With harmonic transition-state theory on optB88-vdW//rev-vdW-DF2, we obtain for the reaction Mo(PhEt)* → Mo* + PhEt* on Mo(321) (PhEt: ethylbenzene) (remark: the same calculation in rev-vdW-DF2 missed its lab check on barriers; an adsorbate's ring lies on the surface, and has nearly left its metal; the barrier may be too low, as DFT didn't follow the whole path) a log₁₀ of the forward rate constant kf (s⁻¹) at 200 °C of 4.5, a log₁₀ of the forward rate constant kf (s⁻¹) at 300 °C of 6.1 and a log₁₀ of the forward rate constant kf (s⁻¹) at 400 °C of 7.2.
Calculations on the reaction Rh(C2H4)2(acac)* → Rh(C2H4)(acac)* + C2H4* on Rh(111) precovered with 5.7 NH per nm² (1.57 nm² cell, acac: acetylacetonate) with harmonic transition-state theory on rev-vdW-DF2 (remark: this method missed its lab check on clean surfaces' barriers; the barrier may be far too high, as the path may not begin at the reactant's lowest pose; DFT didn't follow the whole path; may be too fast, as any rise to the separated fragments isn't counted) yield a log₁₀ of the forward rate constant kf (s⁻¹) at 200 °C of 0.0, a log₁₀ of the forward rate constant kf (s⁻¹) at 300 °C of 2.2 and a log₁₀ of the forward rate constant kf (s⁻¹) at 400 °C of 3.7.
With harmonic transition-state theory on r2SCAN+rVV10//rev-vdW-DF2, we obtain for the reaction Ir(hfac)(CO)2* → Ir(hfac)(CO)* + CO* on Ir(111) precovered with 11.2 Al per nm² (1.61 nm² cell, hfac: hexafluoroacetylacetonate) (remark: the same calculation in rev-vdW-DF2 missed its lab check on clean surfaces' barriers; the surface itself rearranges; it may split as it lands; the search may have missed a lower arrangement of the layer; may be too fast, as any rise to the separated fragments isn't counted) a log₁₀ of the forward rate constant kf (s⁻¹) at 200 °C of 2.6, a log₁₀ of the forward rate constant kf (s⁻¹) at 300 °C of 4.3 and a log₁₀ of the forward rate constant kf (s⁻¹) at 400 °C of 5.5.
Calculations on the reaction Ru(CH3)Cp(CO)2* → Ru(cyclo[CCHCHCHCH])(CH3)(CO)2* + H* on Ru(0001) precovered with 10.1 H per nm² (1.59 nm² cell) with harmonic transition-state theory on optB88-vdW//rev-vdW-DF2 (remark: the same calculation in rev-vdW-DF2 missed its lab check on clean surfaces' barriers; the search may have missed a lower arrangement of the layer; may be too fast, as any rise to the separated fragments isn't counted) yield a log₁₀ of the forward rate constant kf (s⁻¹) at 200 °C of 8.3, a log₁₀ of the forward rate constant kf (s⁻¹) at 300 °C of 9.1, a log₁₀ of the forward rate constant kf (s⁻¹) at 400 °C of 9.7 and a log10 of the reactive uptake coefficient at 300 °C, excluding site blocking by the layer of 0.0.